How well do first-principles methods describe DyAgCu4 (F-43m)?

Lattice constant a. Calculations give 7.03 Å with PBEsol. In the lab it is 7.112 Å (AuBe5 type, powder, X-ray diffraction).

Net moment. Calculations give 0.81 μB/atom with PBEsol, 0.791 μB/atom with PBEsol+SOC, 0.794 μB/atom with OFR2, 0.862 μB/atom with PBEsol+U and 0.822 μB/atom with r2SCAN. In the lab it is 1.47 μB (saturation moment per atom, AuBe5 type, polycrystal, 4.2 K, extrapolated to infinite field, Faraday magnetization).